The point defect Sn_N in Ta5N6 (space group P6_3/mcm) was studied in DFT (r2SCAN) (remark: not checked against measurements; the ideal crystal is unstable in this method), where its Sn impurity formation energy, referenced to bulk Sn and N2 equals 6.81 eV.

Within r2SCAN+rVV10, one Ne atom in HfAl2O5 (amorphous) (lowest-energy solute site in one amorphous cell, centred 2.43 Å from the nearest atom of the solute-free host, minimum solute–host separation r(Ne–O) = 2.54 Å) (remark: not checked against measurements; a learned potential made the glass) is found to have a ΔE_sol (free gas → dissolved state, negative if exothermic) of 0.18 eV and a zero-point energy correction to the solution energy of 0.03 eV.

Zr on Al's site in NbAl3 (space group I4/mmm) (the lowest of the inequivalent sites, rich limits set by the pure elements or spontaneous vacancies, ignoring other compounds) was studied in RPBE on r2SCAN geometries (remark: not checked against measurements), where its defect formation energy of dissolved Zr, Nb-rich chemical potentials, bulk Zr reference equals 0.31 eV and its defect formation energy of dissolved Zr, Al-rich chemical potentials, bulk Zr reference equals 0.86 eV.

One NH3 molecule in GeS2 (amorphous) (lowest-energy solute site in one amorphous cell, centred 2.55 Å from the nearest atom of the solute-free host, minimum solute–host separation r(N–Ge) = 2.00 Å) was studied in r2SCAN on r2SCAN+rVV10 geometries (remark: not checked against measurements; a learned potential made the glass), where its ΔE_sol (free gas → dissolved state, negative if exothermic) equals -1.73 eV.

Within optB86b-vdW on r2SCAN geometries, the point defect Sc_Al in RhAl (space group Pm-3m) (remark: not checked against measurements) is found to have a heat of solution of scandium (references: bulk Sc and bulk Al) of -0.03 eV.

Within DFT (r2SCAN), an interstitial Ag impurity in hydrogenated silicon nitride dielectric (amorphous SiN:H, [H] = 20 at.%) (defect charge 0, energetically preferred site of each cell, arithmetic mean over cells) (remark: not checked against measurements; the glass is a bond-switching model; the glass settled further in some cells) is found to have a solution energy with bulk silver as the reference state of 2.13 eV and an E_sol (ref. free Ag atom) of -0.74 eV.

The point defect F_i in TaB2 (space group P6/mmm) (most favorable site, F 1-fold coordinated to B, μ_F referenced to HF consumed and H2 formed) was studied in RPBE on rescaled r2SCAN geometries (remark: not checked against measurements; the real crystal is probably full of vacancies, unlike this ideal one), where its dissolution energy neglecting zero-point vibrations equals 6.39 eV and its solution energy E_sol with r²SCAN ZPE equals 6.36 eV.

The point defect N_i in Ta2AlC (space group P6_3/mmc) (most stable position, N coordination: 3 Al + 2 Ta, N precursor: NH3, by-product: H2) was studied in RPBE on rescaled r2SCAN geometries (remark: not checked against measurements), where its dissolution energy neglecting zero-point vibrations equals -0.12 eV and its solution energy E_sol with r²SCAN ZPE equals -0.51 eV.

Within DFT (r2SCAN), one extra Zn atom in a BPSG network with three B and two P to every 14 Si (q = +1, EF = Eg/2 above the VBM, average of the lowest-energy sites of all cells) (remark: not checked against measurements; the glass is a bond-switching model) is found to have a solution energy with bulk zinc as the reference state of 1.34 eV and an E_sol (ref. free Zn atom) of -0.14 eV.

Within PBEsol on rescaled r2SCAN geometries, the point defect S_i in Ta2N (space group P-31m) (preferred site, S chemical potential from S2(g)) (remark: not checked against measurements; the lowest interstitial has a host atom off its site, which may take a high barrier to reach; in the undisturbed crystal it would dissolve less, bind to vacancies more strongly and perhaps move faster) is found to have a dissolution energy neglecting zero-point vibrations of 1.73 eV and a solution energy E_sol with r²SCAN ZPE of 1.79 eV.

Within r2SCAN+rVV10 on rescaled r2SCAN geometries, interstitial P in IrO2 (space group P42/mnm) (most stable site, P next to 3 O, host Ir displaced off the lattice sites, P taken from P2 gas) (remark: not checked against measurements) is found to have a dissolution energy neglecting zero-point vibrations of 0.63 eV and a solution energy E_sol with r²SCAN ZPE of 0.72 eV.

Rh on Ti's site in TiSi (space group Pnma) (rich limits set by the pure elements or spontaneous vacancies, ignoring other compounds) was studied in PBEsol on r2SCAN geometries (remark: not checked against measurements), where its defect formation energy of dissolved Rh, Ti-rich chemical potentials, bulk Rh reference equals 1.36 eV and its defect formation energy of dissolved Rh, Si-rich chemical potentials, bulk Rh reference equals -0.35 eV.

The point defect Sc_Ni in Ni3Si (space group Pm-3m) was studied in PBEsol on r2SCAN geometries (remark: not checked against measurements), where its heat of solution of scandium (references: bulk Sc and bulk Ni) equals 0.49 eV.

The point defect Mo_Hf in HfC (space group Fm-3m) (Δμi ≤ 0 and vacancy E_f ≥ 0 as the only bounds on the rich limits, no limits from other compounds) was studied in PBEsol on r2SCAN geometries (remark: not checked against measurements), where its defect formation energy of dissolved Mo, Hf-rich chemical potentials, bulk Mo reference equals 1.20 eV and its defect formation energy of dissolved Mo, C-rich chemical potentials, bulk Mo reference equals -0.01 eV.

Sn on Al's site in AuAl2 (space group Fm-3m) was studied in PBEsol on r2SCAN geometries (remark: not checked against measurements), where its heat of solution of tin (references: bulk Sn and bulk Al) equals 0.80 eV.

Within DFT (r2SCAN), Nb on Ti's site in Ti5Si3 (space group P63/mcm) (the lowest of the inequivalent sites, rich limits set by the pure elements or spontaneous vacancies, ignoring other compounds) (remark: not checked against measurements) is found to have a defect formation energy of dissolved Nb, Ti-rich chemical potentials, bulk Nb reference of 0.22 eV and a defect formation energy of dissolved Nb, Si-rich chemical potentials, bulk Nb reference of -1.09 eV.

Within RPBE on r2SCAN geometries, the point defect Sn_Zr in ZrC (space group Fm-3m) (Δμi ≤ 0 and vacancy E_f ≥ 0 as the only bounds on the rich limits, no limits from other compounds) (remark: not checked against measurements) is found to have a defect formation energy of dissolved Sn, Zr-rich chemical potentials, bulk Sn reference of 4.75 eV and a defect formation energy of dissolved Sn, C-rich chemical potentials, bulk Sn reference of 3.87 eV.

Within optB86b-vdW on r2SCAN geometries, Sc on Os's site in OsAl (space group Pm-3m) (remark: not checked against measurements) is found to have a heat of solution of scandium (references: bulk Sc and bulk Os) of 0.02 eV.

Within DFT (r2SCAN), the point defect Sb_Al in CuAl2 (space group I4/mcm) (Δμi ≤ 0 and vacancy E_f ≥ 0 as the only bounds on the rich limits, no limits from other compounds) (remark: not checked against measurements) is found to have a defect formation energy of dissolved Sb, Cu-rich chemical potentials, bulk Sb reference of 0.72 eV and a defect formation energy of dissolved Sb, Al-rich chemical potentials, bulk Sb reference of 0.96 eV.

Within RPBE on r2SCAN geometries, the point defect Nb_W in W (space group Pm-3n) (lowest-energy inequivalent site) (remark: not checked against measurements) is found to have an E_sol(Nb) vs. bulk Nb of -0.13 eV.

The point defect O_i in ZrB2 (space group P6/mmm) (preferred site, O chemical potential from O2(g)) was studied in PBEsol on rescaled r2SCAN geometries (remark: not checked against measurements), where its dissolution energy neglecting zero-point vibrations equals 1.36 eV and its solution energy E_sol with r²SCAN ZPE equals 1.44 eV.

an extra Co atom in amorphous ZrSiO4 (charge -1, Fermi level at mid-gap, mean over cells' lowest sites) was studied in DD-PBE0 on r2SCAN geometries (remark: not checked against measurements; a learned potential made the glass; an electronic state is unsure; this method may prefer other sites), where its E_sol (ref. free Co atom) equals 1.14 eV.

Within optB86b-vdW on r2SCAN geometries, the point defect Si_Ru in RuTi (space group Pm-3m) (Δμi ≤ 0 and vacancy E_f ≥ 0 as the only bounds on the rich limits, no limits from other compounds) (remark: not checked against measurements) is found to have a defect formation energy of dissolved Si, Ru-rich chemical potentials, bulk Si reference of 0.87 eV and a defect formation energy of dissolved Si, Ti-rich chemical potentials, bulk Si reference of -0.65 eV.

Within optB86b-vdW on r2SCAN geometries, the point defect Be_i in TaN (space group P-62m) (remark: not checked against measurements; may not be converged with the cell's size) is found to have an E_sol(Be) vs. bulk Be of 4.66 eV.

Within optB86b-vdW on r2SCAN geometries, the point defect Y_Al in TiAl3 (space group I4/mmm) (lowest-energy inequivalent site) (remark: not checked against measurements) is found to have a heat of solution of yttrium (references: bulk Y and bulk Al) of 1.24 eV.

Interstitial Sb in NbSi2 (space group P6222) was studied in optB86b-vdW on r2SCAN geometries (remark: not checked against measurements; it pushes an atom of Si off its site), where its E_sol(Sb) vs. bulk Sb equals 4.40 eV.

Within DFT (r2SCAN), the point defect In_Si in IrSi (space group Pnma) (remark: not checked against measurements) is found to have a heat of solution of indium (references: bulk In and bulk Si) of 1.89 eV.

Within HSE06 on r2SCAN geometries, rhodium interstitial in amorphous Al2SiO5 (defect charge 0, energetically preferred site of each cell, arithmetic mean over cells) (remark: not checked against measurements; a learned potential made the glass) is found to have an E_sol (ref. free Rh atom) of -1.83 eV.

iridium interstitial in amorphous SnO2 (q = -1, EF = Eg/2 above the VBM, average of the lowest-energy sites of all cells) was studied in HSE06 on r2SCAN geometries (remark: not checked against measurements; a learned potential made the glass; charge or spin leaves the guest in some cells; an electronic state is unsure), where its E_sol (ref. free Ir atom) equals -3.91 eV.

Within RPBE on r2SCAN geometries, the point defect Os_N in Nb4N3 (space group I4/mmm) (lowest-energy inequivalent site, rich limits bounded by the elemental phases or spontaneous vacancy formation, competing compounds not considered) (remark: not checked against measurements) is found to have a defect formation energy of dissolved Os, Nb-rich chemical potentials, bulk Os reference of 5.48 eV and a defect formation energy of dissolved Os, N-rich chemical potentials, bulk Os reference of 7.31 eV.

Within RPBE on rescaled r2SCAN geometries, S trapped at a vacancy of Ni in Ni3Al (space group Pm-3m) (S next to 8 Ni and 4 Al, including the vacancy's formation, S taken from S2 gas, removed Ni referred to the pure element) (remark: not checked against measurements; run without spin, though r2SCAN would give the crystal moments) is found to have a dissolution energy neglecting zero-point vibrations of 0.03 eV and a solution energy E_sol with r²SCAN ZPE of 0.03 eV.

The bound P–vacancy pair, with the vacancy on the Co site, in CoSi (space group P2_13) (P coordination: 6 Co + 4 Si, one Si shifted from Si site to Co site, includes vacancy creation, P source: PH3 (H2 evolved), reference for removed Co: pure element) was studied in PBEsol on rescaled r2SCAN geometries (remark: not checked against measurements), where its dissolution energy neglecting zero-point vibrations equals 3.52 eV and its solution energy E_sol with r²SCAN ZPE equals 3.35 eV.